HSE06 predicts that HfZrTaNbSn2 [Ama2] has a mean density of states in a window of roughly ±0.4 eV centred on E_F of 0.418 states/eV per atom.
HSE06 gives MnCo5Tl6 [Cmmm] (-1% biaxial strain in the (001) plane) a mean density of states in a window of roughly ±0.4 eV centred on E_F of 0.364 states/eV per atom, a spin polarisation in the vicinity of the Fermi level of -9.50 %, a largest local magnetic moment (spin contribution) of 4.618 μB, an E(ε) − E(0) of 1.074 meV per atom and an average in-plane stress (σ_xx + σ_yy)/2 (tensile > 0) of 0.132 GPa.
PBEsol gives orthorhombic MnGaCu2Se4 [Fmm2] a mean density of states in a window of roughly ±0.4 eV centred on E_F of 0.345 states/eV per atom, a spin polarisation in the vicinity of the Fermi level of 68.73 % and a largest local magnetic moment (spin contribution) of 3.842 μB.
HSE06 gives W5MoN6 [P3m1] (+2% biaxial strain in the (0001) plane, other dimensions held) a mean density of states in a window of roughly ±0.4 eV centred on E_F of 0.587 states/eV per atom.
AM05 gives orthorhombic Ag2O (silver oxide) [Pnma] a mean density of states in a window of roughly ±0.4 eV centred on E_F of 0.247 states/eV per atom.
HSE06 predicts that LaSb2 [P4/nmm] has a mean density of states in a window of roughly ±0.4 eV centred on E_F of 0.616 states/eV per atom.
BEEF-vdW predicts that tetragonal Ti7Cu2Co5 [P4/mmm] has a mean density of states in a window of roughly ±0.4 eV centred on E_F of 1.221 states/eV per atom.
HSE06 gives orthorhombic Pd15Nb2HfSi3 [Cmmm] a mean density of states in a window of roughly ±0.4 eV centred on E_F of 0.448 states/eV per atom.
HISS gives tetragonal InAlAg6Mg8 [I4/mmm] a mean density of states in a window of roughly ±0.4 eV centred on E_F of 0.255 states/eV per atom.
PBEsol predicts that triclinic NiPdRu2SiGe3 [P1] (ordered P1 structure with 17% unlike-atom pairs) has a mean density of states in a window of roughly ±0.4 eV centred on E_F of 0.363 states/eV per atom.
r2SCAN+rVV10 predicts that monoclinic SnZrMo2S8 [P2/m] has a mean density of states in a window of roughly ±0.4 eV centred on E_F of 0.418 states/eV per atom.
MGGAC gives Ni2TeSe3 [C2/m] a mean density of states in a window of roughly ±0.4 eV centred on E_F of 0.436 states/eV per atom.
r2SCAN gives monoclinic Fe3MnN4 [Pc] a mean density of states in a window of roughly ±0.4 eV centred on E_F of 0.686 states/eV per atom.
GFN1-xTB (tight binding) predicts that orthorhombic MoNb2ZrS8 [Imm2] has a mean density of states in a window of roughly ±0.4 eV centred on E_F of 0.750 states/eV per atom.
PBEsol predicts that hexagonal VMo3S8 [P-6m2] (ε_biax = -0.75% in the (0001) plane) has a mean density of states in a window of roughly ±0.4 eV centred on E_F of 0.191 states/eV per atom, a spin polarisation in the vicinity of the Fermi level of -8.72 % and a largest local magnetic moment (spin contribution) of 0.510 μB.
r2SCAN gives monoclinic La8Sb3As2S3 [C2/m] (uniaxial strain ε = +0.5% along [001]) a mean density of states in a window of roughly ±0.4 eV centred on E_F of 0.374 states/eV per atom, an E(ε) − E(0) of 0.192 meV per atom and an axial stress under uniaxial loading (tensile positive) of 0.410 GPa.
HSE06 predicts that trigonal Ni3MgLi2H9 [P-3m1] (under biaxial strain of +3% in the (0001) plane, other dimensions fixed) has a mean density of states in a window of roughly ±0.4 eV centred on E_F of 0.113 states/eV per atom.
AM05 predicts that cubic FeMnRb2C6N6 [Fm-3m] (uniaxial strain ε = +0.5% along [111]) has a mean density of states in a window of roughly ±0.4 eV centred on E_F of 0.269 states/eV per atom, a spin polarisation in the vicinity of the Fermi level of -88.74 % and a largest local magnetic moment (spin contribution) of 0.871 μB.
optB88-vdW predicts that tetragonal IrTiO4 [I41md] has a mean density of states in a window of roughly ±0.4 eV centred on E_F of 0.433 states/eV per atom.
SG4 gives monoclinic CdZnCo4Mg6Si4 [Cm] a mean density of states in a window of roughly ±0.4 eV centred on E_F of 0.342 states/eV per atom.
r2SCAN gives monoclinic Gd2BaSe3 [C2/m] (ε_biax = +1.6% in the (100) plane) a mean density of states in a window of roughly ±0.4 eV centred on E_F of 0.611 states/eV per atom, a largest local magnetic moment (spin contribution) of 7.113 μB, an E(ε) − E(0) of 4.555 meV per atom and an average in-plane stress (σ_xx + σ_yy)/2 (tensile > 0) of 1.588 GPa.
r2SCAN-L predicts that trigonal GaIn2Sc9N3 [P-3m1] has a mean density of states in a window of roughly ±0.4 eV centred on E_F of 0.474 states/eV per atom.
r2SCAN predicts that tetragonal V2CuLaO7Cl [P4/mmm] (with the lattice vectors of LaCuTa2O7Cl) has a mean density of states in a window of roughly ±0.4 eV centred on E_F of 0.304 states/eV per atom, a spin polarisation in the vicinity of the Fermi level of -36.54 % and a largest local magnetic moment (spin contribution) of 0.574 μB.
PBEsol predicts that triclinic SnInAu8Pd2 [P-1] (under biaxial strain of -2.25% in the (001) plane, other dimensions fixed) has a mean density of states in a window of roughly ±0.4 eV centred on E_F of 0.312 states/eV per atom and an average in-plane stress (σ_xx + σ_yy)/2 (tensile > 0) of -8.569 GPa.